Ziman's formula (on r²SCAN's electron-phonon coupling, with PBEsol's spin-orbit correction) run on Hf3NiN (Cmcm) finished: rise of the phonon-limited resistivity with temperature at 300 K in r2SCAN, with any correction for spin-orbit coupling = 0.374 % per K
r²SCAN, of the electrons alone, at long wavelengths run on orthorhombic zinc germanium nitride finished: birefringence = 0.031, refractive index = 2.349; vs experimental value: ZnGeN2 (Pna21): refractive index 2.34 (film, at 632.8 nm, in the basal plane, TM guided mode, assumed to be n_y)
the Bethe-Salpeter equation (on r²SCAN's bands) run on triclinic NaNdBr4 (P-1), gap: G0W0 finished: binding energy of the lowest singlet exciton by the Bethe-Salpeter equation = 0.985 eV, height of the first bright exciton above the lowest singlet = 126 meV, separation of the lowest singlet from the first that isn't dark = 68 meV, total oscillator strength of the first bright exciton = 0.20 per nm³, best-polarised oscillator strength of the first bright exciton = 0.6 per nm³, height of the lowest singlet exciton above the lowest triplet = 183.8 meV
HSE06 run on tetragonal Al2SeO6 (P42/mnm) finished: volume = 8.8 Å³/atom